Simulation summary

According to DFT (PBEsol), tetragonal Al<sub>2</sub>Se<sub>2</sub>Te [I4<sub>1</sub>md] (-4.5% uniaxial strain along [100]) has a V/N of 27.2 Å3/atom.